Calculations on Ruddlesden-Popper Sr4Ti3O10 with 2 La for Sr and 2 Sc for Ti in 2 formula units (lowest arrangement found, stress-free, space group P1, the ideal Ruddlesden-Popper cell's axes a ≤ b, single domain at 0 K and fixed strain) with LDA (remark: the same calculation in r2SCAN+rVV10 missed its lab check; the Ruddlesden-Popper cell can't hold tilts that may lower it) yield a Tr(ε_static)/3 of 58.8, a static relative permittivity along the a axis of 78.5, a total (electronic + ionic) dielectric constant along b of 73.0 and a c-axis static dielectric constant of 24.9. Calculations on reaction of adsorbed Co(tmeda)Cl2 with adsorbed Al to give adsorbed Co(tmeda)Cl and adsorbed AlCl on Co(0001) (tmeda: tetramethylethylenediamine) with RPBE//rev-vdW-DF2 (remark: this method puts whole depositions too far uphill; a bond is so stretched that an adsorbate may be little more than its pieces; a pose with a barely broken bond is lower) yield a reaction energy for separately adsorbed reactants and products of -0.95 eV. Calculations on the As_Ge–As_Ge pair in argutite (GeO2) (charge +1, spin 1/2, about C2v symmetry, nucleus: As with 6 O at 1.88 to 2.01 Å, part of the defect and with the most spin) with HSE06 (remark: this charge is never the stable one; the isotropic part lacks core polarization; in a test radical the isotropic part was over 25% off the all-electron value) yield an isotropic part of the ⁷⁵As hyperfine interaction of 7844 MHz and an axial hyperfine interaction parameter b for ⁷⁵As (where A∥ = a + 2b) of 4.36 MHz. Calculations on the reaction Rh(cod)(Cp)* → Rh(cyclo[CCH2CH2CHCHCH2CH2CH])(Cp)* + H* on Rh(211) precovered with 7.9 O per nm² (1.78 nm² cell, cod: 1,5-cyclooctadiene) with harmonic transition-state theory on r2SCAN+rVV10//rev-vdW-DF2 (remark: the same calculation in rev-vdW-DF2 missed its lab check on clean surfaces' barriers; the barrier may be too high, as the path starts above the reactants' lowest state; the layer rearranges into a higher form than its reference, and a lower one may exist; the slab's lower magnetic state isn't used; may be too fast, as any rise to the separated fragments isn't counted) yield a log10 of the probability of reaction per impinging gas molecule at 300 °C, provided the layer does not block it of 0.0. With rev-vdW-DF2//r2SCAN+rVV10, we obtain for CF2 adsorbate on 4H-SiC(000-1) with a complete C–H termination layer (not dissociated, surface concentration 1.02E14 cm-2) (remark: not checked against measurements; at best metastable, as a reacted form is lower in r2SCAN+rVV10) an adsorption energy, defined as E(adsorbate/surface) − E(surface) − E(free adsorbate) of -0.14 eV. Calculations on an O atom (neighbours In at 2.03 Å (which has 5 O), In at 2.06 Å (5 O), In at 2.10 Å (5 O); 2.82 Å from the defect) at an O vacancy holding one H (charge +1; as H on metal; the missing O was bonded to 3 In; nearest metals In at 2.1 Å, In at 2.3 Å, In at 2.5 Å, Zn at 3.4 Å and In at 3.5 Å) in a-InGaZnO (In:Ga:Zn = 5:1:6) with LAK ΔSCF on r2SCAN geometries (remark: not checked against measurements; a learned potential made the glass; without the cell's charged background, about 0.2 eV higher per unit of positive charge) yield an O 1s XPS binding energy shift vs. the mean over O atoms in the defect-free film of -0.17 eV. Calculations on the Va_Te–H_i pair in zinc-blende CdTe (orthorhombic C_2v center, charge q = +1) with RPBE at r2SCAN's lattice yield an average distance between the defect H and its 2 neighbouring Cd atoms in a supercell of 64 lattice sites sampled at a single k-point of 1.945 Å. Calculations on SiH3(NMe2) adsorbed on GaAs(100)-(2×2), ending in As-S pairs (not dissociated, surface concentration 0.78E14 cm-2) with ωB97M-V//r2SCAN+rVV10 (remark: not checked against measurements) yield an adsorption energy, defined as E(adsorbate/surface) − E(surface) − E(free adsorbate) of -0.59 eV.